Computed values

Within RPBE-D3//r2SCAN+rVV10, TiCl$_4$ adsorbed on a bare amorphous HfO$_2$ slab (associative (non-dissociative) adsorption at 0.84 nm⁻²) (remark: not checked against measurements; partly dissociated, with a bond stretched by over 18%; one small patch, and a learned potential made the glass) is found to have an adsorption energy (negative if bound) of -2.39 eV.

Within r2SCAN+rVV10, Me2NNH2 adsorbed on α-cristobalite SiO2(101) with 4.9 single silanols per nm² (coverage 0.61 per nm², intact) (remark: this method missed its lab check) is found to have an adsorption energy (negative if bound) of -1.02 eV.

Within rev-vdW-DF2//r2SCAN+rVV10, SiH2(NEt2)2 adsorbed on Si(100)-(2×1), with one H on each dimer atom (associative (non-dissociative) adsorption at 0.42 nm⁻²) (remark: not checked against measurements) is found to have an adsorption energy (negative if bound) of -0.59 eV.

CO$_2$ on C/Mo(110) at an C precoverage of 5.3 atoms/nm² (simulation cell of 1.12 nm² in the surface plane) was studied in optB88-vdW//rev-vdW-DF2 (remark: the same calculation in rev-vdW-DF2 missed its lab check on clean surfaces; the surface itself rearranges; the layer has a lower arrangement that the search missed), where its adsorption energy (negative if bound) equals -2.27 eV and its change in adsorption energy from the clean surface (positive if weaker) equals -0.72 eV.